First-principles data

Calculations on Eu₂ThH₈ (space group Immm, #71) with r2SCAN yield an average electron effective mass of 2.30 m_e.